DFT results

## amorphous InGaZnO4 (cooled at 270 K/ps), O atom (of a hydroxyl; neighbours Ga at 1.85 Å (which has 4 O), Zn at 1.99 Å (4 O); H at 0.975 Å; 0.98 Å from the defect) at an O vacancy holding two H (charge +2; as one H on metal and a hydroxyl; the missing O was bonded to 1 In, 1 Ga and 2 Zn; nearest metals Ga at 1.8 Å, In at 2.1 Å, Zn at 2.4 Å, Zn at 2.5 Å and In at 3.5 Å)
r²SCAN results
remark: such values missed their lab check; a learned potential made the glass
¹⁷O quadrupolar coupling constant C_Q: -6.17 MHz
quadrupole asymmetry parameter η: 0.49

## a-InGaZnO (In:Ga:Zn = 10:1:1), O atom (bonded to 4 In at 2.05 to 2.30 Å), pristine structure from quench run 4
HSE06 on r2SCAN geometries results
remark: such values missed their lab check; a learned potential made the glass
¹⁷O quadrupolar coupling constant C_Q: 1.93 MHz

## a-InGaZnO (In:Ga:Zn = 5:1:6), O atom (bonded to 1 In, 1 Ga and 1 Zn; to 2 In, 1 Ga and 1 Zn without the defect; 2.42 Å from the defect) at interstitial H (charge +1; as a hydroxyl; nearest metals In at 2.6 Å, In at 2.6 Å, In at 2.7 Å, In at 2.8 Å and Zn at 3.5 Å)
LAK on r2SCAN geometries results
remark: such values missed their lab check; a learned potential made the glass; includes a lasting rearrangement of the glass
¹⁷O quadrupolar coupling constant C_Q: 4.83 MHz

## a-InGaZnO (In:Ga:Zn = 1:3:2), O atom (bonded to 1 In and 2 Ga; 3.23 Å from the defect) at an O vacancy holding two H (charge +2; as one H on metal and a hydroxyl; the missing O was bonded to 2 Ga and 1 Zn; nearest metals Ga at 1.7 Å, Zn at 1.9 Å, Ga at 2.5 Å, Ga at 3.1 Å and In at 3.5 Å)
HSE06 on r2SCAN geometries results
remark: such values missed their lab check; a learned potential made the glass
¹⁷O quadrupolar coupling constant C_Q: 4.81 MHz